First-principles data

SnCdAs₂ (Ama2, orthorhombic) (+1.5% biaxial strain in the (001) plane, other dimensions held) was studied in PET-MAD-S 1.6 (machine-learned potential), where its energy relative to the unstrained cell equals 4.521 meV/atom and its mean in-plane stress, positive in tension equals 1.644 GPa.

Ni₃Pd₂PtCr₄ (P4mm, tetragonal) was studied in MACE-MPA-0 (machine-learned potential) (remark: not the ground state), where its volume equals 13.1 Å³ per atom.

Ga₃In₂P₅ (Cm, monoclinic) was studied in GFN1-xTB (tight binding), where its shear modulus (Hill average) equals 35.01 GPa, its Young's modulus (Hill average) equals 90.39 GPa, its Poisson's ratio (Hill average) equals 0.291, its Vickers hardness (empirical estimate) equals 5.287 GPa, its longitudinal speed of sound in a polycrystal equals 5.336 km/s and its transverse speed of sound in a polycrystal equals 2.898 km/s.

Within r2SCAN, Bi₂InTe₄ (Pbam, orthorhombic) (remark: doubtful: it relaxed to a cell whose proportions differ from the given one's by over 8%) is found to have a volume of 35.4 Å³ per atom.

Within HSE06, Ga₂Li₂O₃Te (C2, monoclinic) is found to have a volume of 17.3 Å³ per atom.

AlPt₄Fe₃ (Pmmm, orthorhombic) was studied in LDA, where its density of states within about 0.2 eV of the Fermi level equals 0.687 states/eV per atom, its spin polarisation near the Fermi level equals -37.70 %, its largest spin moment on one atom equals 2.801 μB, its magnetocrystalline anisotropy (positive for an easy axis) equals -0.602 meV/atom, its magnetocrystalline anisotropy per volume (positive for an easy axis) equals -7.276 MJ/m³ and its orbital moment of the most magnetic element equals 0.067 μB.

C₅H₁₃Cl₃N₂Mn (P2₁, monoclinic) was studied in optB88-vdW, where its largest spin moment on one atom equals 4.447 μB.

RbMg4Bi3 (P4/mmm) was studied in LDA, where its volume equals 31.1 Å³ per atom.

SnGe (F4̄3m, cubic) was studied in PBEsol (remark: without LO-TO splitting), where its highest zone-center phonon frequency equals 229 cm⁻¹.

Hg₃Mg₂S₅ (I4̄m2, tetragonal) was studied in PBEsol+D3(BJ) (remark: doubtful: it relaxed to a cell whose proportions differ from the given one's by over 8%), where its hole mass (harmonic mean over directions) equals 0.509 m_e.

Within PBEsol, In₅As₄Sb (R3̄m, rhombohedral) is found to have a formation energy of -0.05 eV per atom.

Within LDA, AlAg₂NaF₆ (Fm3̄m, cubic) (at 6 GPa) (remark: doubtful) is found to have a hole mass (harmonic mean over directions) of 3.140 m_e.

Within vdW-DF-cx, NiHfSi₃ (P2/m, monoclinic) (-1.6% biaxial strain in the (100) plane) is found to have a density of states within about 0.2 eV of the Fermi level of 0.182 states/eV per atom.

Within r2SCAN, ScGdSi (I4/mmm, tetragonal) (+1.5% biaxial strain in the (001) plane) is found to have a density of states within about 0.2 eV of the Fermi level of 0.437 states/eV per atom, a spin polarisation near the Fermi level of 59.70 % and a largest spin moment on one atom of 7.019 μB.

Pt5S8Se2 (P-3m1) (at 1.5 GPa) was studied in HSE06+D3, where its change in volume equals -6.157 %.

Within LDA, orthorhombic perovskite NbKO₃ (+3% shear strain between [001] and [100]) (remark: doubtful: the cells may differ in a second way, such as a distortion that only some of them made, so their differences needn't come from the stated change) is found to have a computed smallest direct gap of 3.124 eV.